Computed values

amorphous SiO₂ surface with an OH density of 4.1 nm⁻², H2 adsorbed on a full inhibitor layer of ethanol (bound by EtOH + OH* → C2H5O* + H2O; 3.4 per nm²), surface cell area 1.45 nm²; r²SCAN+rVV10 (remark: one patch of a glass that a learned potential made; the slab has a lower form); closest approach of the molecule's H to any surface O atom 2.90 Å; net molecular charge in the adsorbed state (Bader partitioning) 0.00 e
gas-phase ion-pair formation e⁻ + Al(vinyl)3 → Al(vinyl)2⁺ + C2H3⁻ + e⁻; r²SCAN-D4//ωB97X-D3(BJ) (remark: not checked against measurements); thermochemical threshold at 0 K 9.56 eV
4H-SiC, B_C-Hᵢ associate, 4H polytype, charge -1, spin 1/2, on the quasi-cubic site of C, about Cs symmetry, nucleus: Si with 1 H at 1.70 Å, 3 C at 1.87 to 1.89 Å and 1 B at 1.99 Å, 1.7 Å from the atom with the most spin; HSE06 (remark: this charge is never the stable one); net spin within the atom's Voronoi cell 0.056 electrons; s-orbital spin population in the atom's PAW sphere 0.014 electrons; site-projected net spin of p character (PAW sphere) 0.011 electrons; d-orbital spin population in the atom's PAW sphere 0.012 electrons
gaseous CoCl2(AsH3), name: (arsine)dichlorocobalt; ωB97M-V//ωB97X-D3(BJ); GS spin multiplicity 4
CaF₂(111) surface, reaction Ca* + 2 F* + Hacac(g) → Ca vacancy + CaF(acac)(g) + HF(g) at a top Ca atom (originally bonded to 7 F), 1.52 nm² supercell; rev-vdW-DF2//r²SCAN+rVV10 (remark: r2SCAN+rVV10 missed its lab check on which materials etch); overall reaction energy, normalized per atom removed 5.41 eV
oxygen vacancy with 2 incorporated hydrogen atoms near the interface of amorphous Al₂O₃ on amorphous In₃GaZn₂O₈, 2.6 angstroms inside the In₃GaZn₂O₈ (amorphous) from interface 1; r2SCAN (remark: one site in one model; the defect moves or rebonds away from this site; a lower structure may be missing; the passivant doesn't stay bonded at the defect; an unsure charge correction; not checked against measurements); total binding energy with respect to 2 isolated H atoms (positive = stable), Fermi level at the a-In₃GaZn₂O₈ valence band edge 7.79 eV; Eb relative to 2 free H atoms (positive if bound), EF at midgap of a-In₃GaZn₂O₈ 6.61 eV
isolated neutral Fe–Co diatomic system, best candidate found for the electronic ground state; scalar-relativistic r²SCAN; excitation energy from the lowest to the next electron configuration found at 0.3 Å 0.36 eV; excitation energy from the lowest to the next electron configuration found at 0.4 Å 0.44 eV; excitation energy from the lowest to the next electron configuration found at 0.45 Å 0.58 eV; excitation energy from the lowest to the next electron configuration found at 0.5 Å 0.14 eV; excitation energy from the lowest to the next electron configuration found at 0.6 Å 0.45 eV; excitation energy from the lowest to the next electron configuration found at 0.7 Å 0.27 eV
isolated neutral Cr–Re diatomic system, best candidate found for the electronic ground state; scalar-relativistic r²SCAN; excitation energy from the lowest to the next electron configuration found at 1.4 Å 0.30 eV; excitation energy from the lowest to the next electron configuration found at 1.5 Å 0.10 eV; excitation energy from the lowest to the next electron configuration found at 1.6 Å 0.04 eV; excitation energy from the lowest to the next electron configuration found at 1.8 Å 0.14 eV; excitation energy from the lowest to the next electron configuration found at 2 Å 0.42 eV
gas-phase dissociative ionization e⁻ + AlMe2(OH2) → AlMe2 + H2O⁺ + 2 e⁻; PBE0-D3(BJ)//ωB97X-D3(BJ) (remark: not checked against measurements); thermochemical threshold at 0 K 12.92 eV
amorphous mixed oxide of indium, gallium and zinc in the atomic proportions 2:3:1, O atom (bonded to 2 Ga and 1 Zn; 3.07 Å from the defect) (the higher in coupling of 2 such) at an O vacancy holding one H (charge +1; as H on metal; the missing O was bonded to 1 In and 2 Ga; nearest metals Ga at 1.8 Å, In at 2.2 Å, Ga at 2.9 Å, Ga at 3.4 Å and Ga at 3.6 Å); r2SCAN (remark: such values missed their lab check; a learned potential made the glass; includes a lasting rearrangement of the glass); C_Q (e²qQ/h) of ¹⁷O 5.78 MHz; asymmetry parameter η of the electric field gradient tensor 0.55
amorphous mixed oxide of indium, gallium and zinc in the atomic proportions 1:1:2, O atom (neighbours Ga at 1.85 Å (which has 4 O), Ga at 1.86 Å (3 O), In at 2.13 Å (6 O); 2.84 Å from the defect) at an O vacancy (charge +1; the missing O was bonded to 1 Ga and 3 Zn; nearest metals Ga at 1.6 Å, Zn at 2.0 Å, Zn at 2.1 Å, Zn at 2.3 Å and Zn at 3.3 Å); r2SCAN (remark: not checked against measurements; a learned potential made the glass; this form is never the stable one in HSE06); oxygen-17 isotropic hyperfine coupling (HFC) -35.2 MHz; ¹⁷O hyperfine principal value (smallest in magnitude) -25.3 MHz; oxygen-17 principal hyperfine parameter A of intermediate magnitude -25.5 MHz; largest-magnitude ¹⁷O A-tensor principal component -54.6 MHz
oxygen vacancy with 2 incorporated hydrogen atoms near the interface of amorphous HfO₂ on amorphous InGaZn₄O₇, 2.7 angstroms inside the InGaZn₄O₇ (amorphous) from interface 1; HSE06 (remark: one site in one model; includes a wider rearrangement of the stack; a lower structure may be missing; the passivant doesn't stay bonded at the defect; not checked against measurements); binding energy, positive = bound, referenced to 2 separate H interstitial atoms 5.8 Å into the amorphous InGaZn₄O₇, at EF = EV(a-InGaZn₄O₇) 0.98 eV; dissociation energy into 2 separate interstitial H atoms 5.8 Å into amorphous InGaZn₄O₇ (positive if bound), Fermi level at the conduction band minimum of amorphous InGaZn₄O₇ 0.98 eV
binding of HPO₄²⁻ to [Ba(H₂O)₉]²⁺ yielding [Ba(HPO₄)(H₂O)₈] + H₂O in aqueous solution, ligand, in any protonation state: phosphate; LC-ωPBE-D3(BJ)/SMD//B3LYP-D4 with no outer waters (remark: the same calculation in ωB97M-V/SMD missed its lab check; the method's mean absolute error on like measurements is 8.8 log units); binding constant expressed as log10 K at 25 °C 6.2
ZrO₂ (polar orthorhombic Pca2₁) doped with Zn on 9.38% of the cation sublattice and charge-balanced by vacancies on 4.69% of O sites, stress-free, one Zr₂₉Zn₃O₆₁ SQS, monodomain, 1 = long axis, 3 = polarization direction with fluorite as the nonpolar reference; r2SCAN (remark: not checked against measurements); piezoelectric stress constant e33 -0.84 C/m2; piezoelectric stress constant e31 -1.00 C/m2; piezoelectric stress constant e32 -1.31 C/m2; piezoelectric stress constant e15 -0.19 C/m2; piezoelectric stress constant e24 0.59 C/m2
second transition state in the aqueous cleavage of the Si-N bond of SiF-NH at a corner of the cage Si4(NH)6, whose other corners bear H (a cluster model of silicon nitride) by F⁻, 3 further explicit waters, etchant at 1 mol/L, associative path; at this point: H transfer; B3LYP-D4/C-PCM; Si-N bond distance (bond to the leaving group) 1.945 Å; abs(ν_imag) 786 cm-1
aqueous conversion of [Zn(H2O)6]²⁺ (octahedral, singlet) to [Zn(H2O)5]²⁺ (trigonal bipyramidal, singlet), reaction balanced with liquid water; PBE0-D3(BJ)/SMD//B3LYP-D4 with no outer waters (remark: not checked against measurements); standard-state Gibbs free energy change (25 °C) 12.4 kJ mol⁻¹